Calculated properties

When the reaction Mo(PhMe)2* + O* → Mo(PhMe)* + cyclo[C(CH3)(O)CHCHCHCHCH]* on Mo(110) precovered with 9.1 O per nm² (lateral cell area: 1.75 nm²) is calculated with harmonic transition-state theory on r²SCAN+rVV10//rev-vdW-DF2 (remark: the same calculation in rev-vdW-DF2 missed its lab check on clean surfaces' barriers; includes a transfer of charge that depends on the cell, and is probably overstated; the path may rise further; only an estimate, as no saddle converged; may be too fast, as any rise to the separated fragments isn't counted), the log10 of the forward rate constant in s⁻¹ (200 °C, per site at unit coverages) is -13.2, the log10 of the forward rate constant in s⁻¹ (300 °C, per site at unit coverages) is -8.8 and the log10 of the forward rate constant in s⁻¹ (400 °C, per site at unit coverages) is -5.7.